First-principles data

Compound, Space group, System, Method, Remark, Result
GaAl4Sb5, #44, -, DD-r2SCANH with spin-orbit coupling, -, Eg^dir − Eg (DD-r2SCANH) 0.30 eV
LiTi5Sb3, #193, -, r2SCAN+rVV10, -, ΔHf -0.5 eV/atom
Bi8MnAl7(BO3)16, C2, -, DFT-HSE06, -, calculated bandgap energy 3.8 eV
ScSiO, #129, -, DFT-r2SCAN, -, ρ 3.30 g/cm^3; energy above the convex hull of competing phases 138 meV atom⁻¹; cohesive energy 6.04 eV/atom; density of states at the Fermi level 0.17 per eV per atom
LiNbO3-type magnesium metatitanate, -, -, r2SCAN+U, -, total magnetic moment per atom 0.0 μ_B/atom
Y2Fe2Ni15, R-3m, -, DFT-r2SCAN, -, K0 170 GPa
LiIrZn2, Fm-3m, -, DFT-r2SCAN, -, ρ 10.26 g/cm^3; energy above the convex hull of competing phases -43 meV atom⁻¹; cohesive energy 3.28 eV/atom; density of states at the Fermi level 0.26 per eV per atom
Cs3GaO3, P21/c, -, DFT-r2SCAN, -, calculated min. direct gap 3.28 eV
Li3Ca3In8, #71, -, r2SCAN+rVV10, -, ΔHf -0.4 eV/atom
Cd32SnTe31, #215, -, r2SCAN+rVV10, -, ρ 5.74 g/cm^3; cohesive energy 2.38 eV/atom
Cd2SnGeP4, #82, -, "the study of doping limits (r2SCAN, against HSE06's band edges)", -, n-type pinning energy below the CBM -0.15 eV; p-type doping limit relative to the valence band maximum 0.17 eV; lower of the n-type and p-type doping limits -0.15 eV
Cu6FeTiSe8, P-42m, -, DFT-r2SCAN, the magnetic order is undecided, total magnetic moment per atom 0.1 μ_B/atom
Pd5CuAs, #123, -, DFT-r2SCAN, -, total magnetic moment per atom 0.0 μ_B/atom
Cs2(SH)I, #11, -, G₀W₀@r2SCAN, -, bandgap calculated with G0W0 5.97 eV
Tb16WP15, Im-3m, (310) surface, DFT-r2SCAN, perhaps lowered by a distortion, surface energy γ 1.0 J m⁻²
ZrAl3-type Pd3In, I4/mmm, (116) surface, DFT-r2SCAN, -, surface energy γ 1.5 J m⁻²
Sb(PO4)(OH), P-1, -, DFT-r2SCAN, -, ΔHf -1.8 eV/atom
ScHf2N3, #164, -, DFT-r2SCAN, -, calculated bandgap energy 0.0 eV
Yb(NO3)3, #14, -, DFT-r2SCAN, -, ΔHf -0.9 eV/atom
scheelite-type barium molybdate(VI), -, point defect Li_i, "r2SCAN, against HSE06's band edges", -, "donor ionization energy 1.63 eV; trap depth of the deepest defect level, relative to the nearest band edge 1.63 eV"
YRuO4, Pc, -, DFT-r2SCAN, -, V/N 12 A^3/atom
Cd2Si2AsP3, #5, -, r2SCAN+rVV10, -, total magnetic moment per atom 0.0 μ_B/atom
LiSc2O3 (001) surface, #65, -, r2SCAN+rVV10, -, surface energy γ 1.3 J m⁻²
CuSc16Ge7Se32, #215, -, HSEsol, -, ΔHf -1.4 eV/atom
Y4C7, #14, point defect P_i, DFT-r2SCAN, with the framework broken, interstitial phosphorus binding energy -1.66 eV
SrBi2O6, #162, -, "an optimally tuned hybrid (PBE-based, with a spin-orbit correction)", -, calculated optimally tuned hybrid-functional separation between the lowest direct gap and the fundamental gap 0.15 eV
Y3GaN, Pm-3m, "neutral N vacancy, N-rich", DFT-r2SCAN, -, formation enthalpy 5.1 eV
Ca2HoTaO6, #14, -, DFT-HSE06, 4f levels left out, calculated min. direct gap 5.73 eV
CaGa2, P63/mmc, -, DFT-r2SCAN, -, K0 55 GPa
ThB4O8, #15, -, a search for surface states (r2SCAN), may differ on a face or cut of like energy, calculated energy depth to which empty surface states extend into the bandgap 0.20 eV; calculated energy by which filled surface states extend into the bandgap 0.40 eV; calculated energy range of the band gap covered by surface states 0.60 eV
HgZn2S3, #9, -, DD-r2SCANH with spin-orbit coupling, -, calculated bandgap energy 2.5 eV
CuAsSe, Pbcn, (100) surface, DFT-r2SCAN, -, surface energy γ 0.3 J m⁻²